DFT results

hybrid DFT (HSE06) predicts that Al1 Ce1 in Cmcm, no. 63 has a calculated band-gap energy of 0.00 eV.
DFT-PBEsol predicts that a (110)-cut slab of Cd1 Pd1 (thickness ≈ 11 Å) has a lattice constant a of 3.673 angstrom, a b-axis lattice constant of 4.246 angstrom, an avg. NN distance rNN of 2.771 angstrom and a vertical height h between the lowest and highest atoms of 8.738 angstrom.
SCAN+rVV10 predicts that the (0001) surface of Pt7Ag2 in P-31m (6.9 Å film) has a work function φ of 5.82 eV.
r²SCAN+SOC predicts that a neutral arsenic vacancy defect (Vac_As) (next to 3 Os and 6 Zr) in As1 Os1 Zr1 in P31m, no. 157 (27-atom simulation cell, with respect to the elemental phases) (remark: doubtful: it includes the strain energy of another functional's geometry) has a formation enthalpy of 3.19 eV.
WC predicts that a (010) slab of As1 Cd1 Na1 in Pnma, no. 62 (8.9 Å thick film) has a calculated band-gap energy of 0.20 eV.
PBEsol+DMFT gives a (100) slab of Nb1 Sb1 Zr1 in Pnma, no. 62 (3.7 Å thick film) a largest local d moment surviving at long times in the paramagnet of 0.279 Bohr magnetons and a max. d-shell μ_inst of 1.827 Bohr magnetons.
DFT-PBEsol gives a (110) slab of Mo2 Pd3 in I4/mmm, no. 139 (5.8 Å thick film) a DOS near EF (about ±0.2 eV) of 1.133 states/eV per atom.
hybrid DFT (HSE06) gives O4 Ti1 V1 in C2221, no. 20 a max. atomic spin moment ms of 0.866 Bohr magnetons.